ωB97X-D3(BJ) run on Ir(acac)(CO)2 + SiH4 → IrH(SiH3)(acac)(CO)2 (oxidative addition, gas phase), acac: acetylacetonate finished: singlet TS entropy relative to isolated reactants (T = 298 K, p = 1 bar) = -134.1 J/(mol K), zero-point energy of the singlet transition state relative to the separated reactants = 3.1 kJ/mol
DFT (PBEsol) run on (Mg, O)-codoped zb-Al0.75Sc0.25N (Mg on 2.08% of cation sites, O on 2.08% of anion sites), cell and ions relaxed to zero stress, single Al35Sc12MgN47O SQS cell (remark: not checked against measurements) finished: relative energy (wurtzite phase = 0) = 96.1 meV per formula unit
PBEsol on HSE06 geometries run on ordered Hf0.5Zr0.5O2 [Pc], La incorporated on the Zr sublattice (LaZr), polar orthorhombic phase, Hf and Zr in alternate (001) planes, charge 0, spin 1/2, about C1 symmetry, nucleus: Zr with 7 O at 2.02 to 2.28 Å, 2.12 Å from the atom with the most spin (remark: a lower, rearranged state exists; the isotropic part is numerically unsure by about 3 MHz; the isotropic part lacks core polarization) finished: ⁹¹Zr isotropic hyperfine coupling constant = 11.0 MHz
LAK on r2SCAN geometries run on In-Ga-O in the amorphous phase (In:Ga at. ratio 1:1), In atom (neighbours O at 2.10, 2.16, 2.20, 2.22 and 2.57 Å; H at 1.91 Å; nearest metal In at 3.22 Å; 1.91 Å from the defect) at an O vacancy holding one H (charge +1; as H on metal; the missing O was bonded to 4 In; nearest metals In at 2.2 Å, In at 2.3 Å, In at 2.4 Å, In at 2.5 Å and In at 3.7 Å) (remark: such values missed their lab check, which had only other elements; a learned potential made the glass) finished: C_Q(¹¹⁵In) = 282 MHz, η (EFG) = 0.29